Within BLYP, rhombohedral NiS is found to have a spin magnetic moment μ$_{S}$ on the nickel atom of 0.00 μ_B. In experiments on NiS (B8 (NiAs type), P63/mmc), the ordered moment is 1.5 μB (for Ni, at 0 K).